Simulation summary

Ga2B2P3Sb (R3m), +4.5% biaxial strain in the (0001) plane; LAK; hole mass (harmonic mean over directions) 0.225 m_e